Sn2BrF3 in #164 was studied in HSE06 hybrid DFT, where its calculated least direct gap equals 3.38 eV, its density equals 4.27 g/cm³ and its energy above competing phases equals 13 meV/atom.

Within HSE06 hybrid DFT, TaSeBr in #2 is found to have a calculated least direct gap of 0.78 eV.

Ba(OH)F·H2O in #6 (spin polarization neglected) was studied in r²SCAN+rVV10, where its calculated least direct gap equals 5.60 eV.

elpasolite Rb2KFeF6 was studied in PBE0, where its calculated least direct gap equals 6.23 eV and its density equals 3.53 g/cm³.